Simulation summary

r²SCAN ΔSCF gives a pair made of Hf replacing Ge and Si replacing Ge (HfGe–SiGe) in hexagonal germanium dioxide (charge 0, atom: O with 1 Si at 1.61 Å and 1 Hf at 1.94 Å, 1.6 Å from the defect) (remark: such values missed their lab check) a core-level O 1s binding-energy shift (relative to the perfect crystal) of -0.62 eV, an initial-state part of the O 1s shift (relative to the perfect crystal) of -0.89 eV and a final-state (screening) part of the O 1s shift (relative to the perfect crystal) of 0.27 eV.
HSE06 predicts that an Al atom (bonded to 3 O at 1.81 to 1.82 Å and 1 Zr at 2.89 Å; 1.6 Å from the defect's centre; 1.2 Å into the amorphous Al2O3 from the interface) at an O vacancy (charge 0; 0.5 Å into the amorphous Al2O3 from the interface) in a stack of ZrO2 on Al2O3 (both amorphous) (remark: one small model of the interface) has an intrinsic-atomic-orbital (IAO) charge of Al (ground state) of 0.73 e.
HSE06 (partly with r²SCAN force constants) + T-matrix and Boltzmann transport predicts that the Cl interstitial (Cl_i) in cubic boron phosphide (charge state +1, free-carrier scattering neglected) (remark: the same calculation in r2SCAN missed its lab check on dopants that give free carriers; from a small supercell, whose images affect the defect strongly) has a lattice thermal conductivity at 300 K (1e17 defects/cm³) of 533 W/(m K), a lattice thermal conductivity at 300 K (1e18 defects/cm³) of 514 W/(m K), a lattice thermal conductivity at 300 K (1e19 defects/cm³) of 415 W/(m K), a lattice thermal conductivity at 300 K (1e20 defects/cm³) of 208 W/(m K) and a lattice thermal conductivity at 300 K (1e21 defects/cm³) of 73.2 W/(m K).
binary-encounter-Bethe (BEB) theory on G0W0 levels//ωB97X-D3(BJ) gives gaseous Ge(OH)(OiPr) (name: hydroxo(isopropoxo)germanium) (remark: not checked against measurements) an electron-impact ionization rate coefficient (Maxwellian electrons, kT = 2 eV) of 3e-16 m³/s, an electron-impact ionization rate coefficient (Maxwellian electrons, kT = 3 eV) of 2.7e-15 m³/s, an electron-impact ionization rate coefficient (Maxwellian electrons, kT = 5 eV) of 1.9e-14 m³/s and an electron-impact ionization rate coefficient (Maxwellian electrons, kT = 10 eV) of 1e-13 m³/s.
r2SCAN gives orthorhombic HfO2 (hafnium oxide) (Pca2_1) (polar o-phase (b < c < a setting), uniaxial tensile stress along [100], lateral stresses relaxed) (remark: not checked against measurements; the functionals may not fail in the same way) an engineering tensile strain at the peak stress of 4.4 %.
PBE0-D3(BJ)/SMD//B3LYP-D4 predicts that the reaction of the F⁻ anion with SiF3–NHBH2 (model compound for SiBN) that cleaves the Si–N linkage in water (3 additional explicit H₂O, etchant at 1 mol L⁻¹, associative reaction path) (remark: this method missed its lab check; no saddle was found, so a constrained structure stands in for it) has a Gibbs energy of the first transition state relative to the separated reactants (Si-F forms, 25 °C) of 23.6 kJ/mol.
harmonic transition-state theory on optB88-vdW//rev-vdW-DF2 predicts that N2H4* dissociation to NH2NH* + H* at the (100) surface of iridium (remark: the same calculation in rev-vdW-DF2 missed its lab check on barriers) has a log10 of the forward rate constant in s⁻¹ (200 °C) of 7.7, a log10 of the forward rate constant in s⁻¹ (300 °C) of 8.7, a log10 of the forward rate constant in s⁻¹ (400 °C) of 9.3, a log10 of the backward rate constant in s⁻¹ (300 °C, per site at unit coverages) of 4.6 and a log10 of the reaction probability per collision from the gas (300 °C) of 0.0.
r²SCAN-D4/SMD//B3LYP-D4 predicts that the cleavage of the Si–O bond by aqueous HF2⁻ in the Si(OSiH3)F2-OSiH3 cluster model of SiO2 (4 additional explicit H₂O, etchant at 1 mol L⁻¹, associative reaction path) (remark: this method missed its lab check; the change with temperature is unreliable; rough, as its top isn't a saddle) has a log10 of the Eyring rate per bond in s⁻¹ (80 °C, 1 mol/L of etchant) of 8.1.
r2SCAN gives an extra N atom in amorphous Ti35Al15N50 (mean over cells) (remark: not checked against measurements; a learned potential made the glass) a zero-point correction to the solution energy at the most stable site (from N2 gas) of 0.02 eV.
PBEsol gives a random distribution of Ti on the Al sublattice of cubic Al (aluminum) (Fm-3m) (concentration of 5.8 per 100 host sites) a shortest distance from Ti to the nearest Ti of 2.83 Å, a shortest distance from Ti to the nearest Al of 2.74 Å and a shortest distance from Al to the nearest Al of 2.71 Å.
RPBE on r²SCAN geometries predicts that K diffusing by the vacancy mechanism in tetragonal Ru2Al3 (I4/mmm) (on the Al sublattice, in a pair with one Al vacancy) (remark: not checked against measurements; an upper bound; activation energies built on it missed their lab check) has a migration barrier (within the (001) plane) of 1.90 eV and a upper bound on the migration barrier (in all three dimensions) of 3.72 eV.
r²SCAN + Kubo-Greenwood on PBEsol geometries predicts that randomly placed interstitial F atoms in Ta (Im-3m) (12.0 per 100 lattice sites, atoms at rest, averaged over directions) (remark: not checked against measurements; not fully relaxed) has a residual resistivity of 77.2 μΩ cm and a residual resistivity per defect concentration of 6.4 μΩ cm per % of sites.